1. sodium copper fluoride (Na2CuF4) (No. 14), (010) facet, thickness t = 4.6 Å: DFT-r2SCAN electron affinity (EA) 3.81 eV
2. AlBAs2 (P-4m2), (100) surface, 9.1 Å film: r2SCAN+D3(BJ)-ATM calculated E_gap 0.24 eV
3. Ca-In-Sn compound Ca3In12Sn (No. 123), point defect Mg_In (site 3 of 5), 1-in-24 replacement: SevenNet-l3i5 (machine-learned potential) substitution energy E_sub 0.09 eV
4. Hf2ZrSnSe8 (C2/m): DFT-HSE06 calculated E_gap 0.00 eV
5. chalcopyrite silver selenogallate: DFT-HSE06 calculated largest energy gap near the Fermi level 1.403 eV, calculated occupied-unoccupied gap 1.403 eV; vs expt.: band gap 1.83 eV (direct)
6. ordered HfS0.25Se1.25Te0.5 (No. 156), neutral point defect V_Hf (site 2 of 4), 36-atom supercell: r2SCAN+D3(BJ) mean outward relaxation of the nearest neighbours around the defect 0.331 Å, maximum displacement of a host atom from its unrelaxed position 0.796 Å
7. YAgS2 (C2/m), neutral Y vacancy, 32-atom cell: DFT-r2SCAN mean outward relaxation of the nearest neighbours around the defect 0.137 Å, maximum displacement of a host atom from its unrelaxed position 1.275 Å
8. hafnium cobalt silicide (Hf2CoSi2) (No. 12), (010) facet, thickness t = 7.7 Å: DFT-r2SCAN average nearest-neighbour interatomic distance 2.414 Å, film thickness (nucleus to nucleus) 6.393 Å, minimum interatomic distance 2.157 Å